First-principles data

With r2SCAN meta-GGA, we obtain for Ga substituting for Si (12-fold site) in Ti10Si7 (P-31m) (1 in 14) a substitution energy of 0.8 eV.
With vdW-DF3-opt1, we obtain for Ni4AgIn (F-43m) (remark: not the ground state; doubtful) a density of states within about 0.4 eV of the Fermi level of 1.008 states/eV per atom.